Computed values

NbTbO₄ (space group C2/c) / r2SCAN meta-GGA / one-dimensional r.m.s. amplitude of vibration of terbium atoms at 0 K: 0.030 Å / one-dimensional r.m.s. amplitude of vibration of niobium atoms at 0 K: 0.032 Å / one-dimensional r.m.s. amplitude of vibration of oxygen atoms at 0 K: 0.056 Å
RuLaBa₂O₆ (space group C2/m) / r2SCAN meta-GGA / one-dimensional r.m.s. amplitude of vibration of barium atoms at 0 K: 0.040 Å / one-dimensional r.m.s. amplitude of vibration of lanthanum atoms at 0 K: 0.032 Å / one-dimensional r.m.s. amplitude of vibration of ruthenium atoms at 0 K: 0.030 Å / one-dimensional r.m.s. amplitude of vibration of oxygen atoms at 0 K: 0.066 Å
Mo₂BaTeO₉ (space group P2₁) / r2SCAN meta-GGA / one-dimensional r.m.s. amplitude of vibration of barium atoms at 0 K: 0.043 Å / one-dimensional r.m.s. amplitude of vibration of molybdenum atoms at 0 K: 0.036 Å / one-dimensional r.m.s. amplitude of vibration of tellurium atoms at 0 K: 0.035 Å / one-dimensional r.m.s. amplitude of vibration of oxygen atoms at 0 K: 0.062 Å
CoMnGe (space group Pnma) / r2SCAN meta-GGA / one-dimensional r.m.s. amplitude of vibration of manganese atoms at 0 K: 0.045 Å / one-dimensional r.m.s. amplitude of vibration of cobalt atoms at 0 K: 0.040 Å / one-dimensional r.m.s. amplitude of vibration of germanium atoms at 0 K: 0.038 Å
Hf2TiC3 (space group P-3m1) / r2SCAN meta-GGA / one-dimensional r.m.s. amplitude of vibration of hafnium atoms at 0 K: 0.025 Å / one-dimensional r.m.s. amplitude of vibration of titanium atoms at 0 K: 0.038 Å / one-dimensional r.m.s. amplitude of vibration of carbon atoms at 0 K: 0.051 Å
Zn₂Cd₂NaP₃ (space group R-3m) / r2SCAN meta-GGA / one-dimensional r.m.s. amplitude of vibration of sodium atoms at 0 K: 0.074 Å / one-dimensional r.m.s. amplitude of vibration of cadmium atoms at 0 K: 0.046 Å / one-dimensional r.m.s. amplitude of vibration of zinc atoms at 0 K: 0.050 Å / one-dimensional r.m.s. amplitude of vibration of phosphorus atoms at 0 K: 0.054 Å
CsAu3Se2 (space group P-3m1) / r²SCAN+rVV10 / one-dimensional r.m.s. amplitude of vibration of cesium atoms at 0 K: 0.053 Å / one-dimensional r.m.s. amplitude of vibration of gold atoms at 0 K: 0.046 Å / one-dimensional r.m.s. amplitude of vibration of selenium atoms at 0 K: 0.048 Å
TiZr₂Ba₃O₉ (space group P-3m1) / r2SCAN meta-GGA / one-dimensional r.m.s. amplitude of vibration of barium atoms at 0 K: 0.036 Å / one-dimensional r.m.s. amplitude of vibration of zirconium atoms at 0 K: 0.031 Å / one-dimensional r.m.s. amplitude of vibration of titanium atoms at 0 K: 0.039 Å / one-dimensional r.m.s. amplitude of vibration of oxygen atoms at 0 K: 0.060 Å
Rh₂MnS₄ (space group Fd-3m) / r2SCAN meta-GGA / one-dimensional r.m.s. amplitude of vibration of manganese atoms at 0 K: 0.045 Å / one-dimensional r.m.s. amplitude of vibration of rhodium atoms at 0 K: 0.032 Å / one-dimensional r.m.s. amplitude of vibration of sulfur atoms at 0 K: 0.046 Å
monoclinic wolframite-type WCuO₄ / r2SCAN meta-GGA / one-dimensional r.m.s. amplitude of vibration of copper atoms at 0 K: 0.041 Å / one-dimensional r.m.s. amplitude of vibration of tungsten atoms at 0 K: 0.027 Å / one-dimensional r.m.s. amplitude of vibration of oxygen atoms at 0 K: 0.054 Å
IrBiY₂O₈ (space group Cmmm) / r2SCAN meta-GGA / one-dimensional r.m.s. amplitude of vibration of yttrium atoms at 0 K: 0.036 Å / one-dimensional r.m.s. amplitude of vibration of bismuth atoms at 0 K: 0.028 Å / one-dimensional r.m.s. amplitude of vibration of iridium atoms at 0 K: 0.025 Å / one-dimensional r.m.s. amplitude of vibration of oxygen atoms at 0 K: 0.058 Å
PdSe2 (space group C2/c) / r2SCAN meta-GGA / one-dimensional r.m.s. amplitude of vibration of palladium atoms at 0 K: 0.038 Å / one-dimensional r.m.s. amplitude of vibration of selenium atoms at 0 K: 0.041 Å
AgCo5S8 (space group F-43m) / r2SCAN meta-GGA / one-dimensional r.m.s. amplitude of vibration of silver atoms at 0 K: 0.040 Å / one-dimensional r.m.s. amplitude of vibration of cobalt atoms at 0 K: 0.039 Å / one-dimensional r.m.s. amplitude of vibration of sulfur atoms at 0 K: 0.046 Å
TiSrSi₃O₉ (space group P-6c2) / r2SCAN meta-GGA / one-dimensional r.m.s. amplitude of vibration of strontium atoms at 0 K: 0.047 Å / one-dimensional r.m.s. amplitude of vibration of titanium atoms at 0 K: 0.039 Å / one-dimensional r.m.s. amplitude of vibration of silicon atoms at 0 K: 0.041 Å / one-dimensional r.m.s. amplitude of vibration of oxygen atoms at 0 K: 0.057 Å
ZnHo₂S₄ (space group Pnma) / r2SCAN meta-GGA / one-dimensional r.m.s. amplitude of vibration of holmium atoms at 0 K: 0.036 Å / one-dimensional r.m.s. amplitude of vibration of zinc atoms at 0 K: 0.049 Å / one-dimensional r.m.s. amplitude of vibration of sulfur atoms at 0 K: 0.052 Å
Li2CaHfF8 (space group I-4) / r2SCAN meta-GGA / one-dimensional r.m.s. amplitude of vibration of lithium atoms at 0 K: 0.083 Å / one-dimensional r.m.s. amplitude of vibration of calcium atoms at 0 K: 0.047 Å / one-dimensional r.m.s. amplitude of vibration of hafnium atoms at 0 K: 0.030 Å / one-dimensional r.m.s. amplitude of vibration of fluorine atoms at 0 K: 0.062 Å